ordered Mg₀.₅Hg₀.₅O (No. 166)
functional: G0W0 from r2SCAN (with r2SCAN's spin-orbit coupling added)
calculated minimum direct gap minus fundamental gap from G0W0 with spin-orbit coupling: 0.55 eV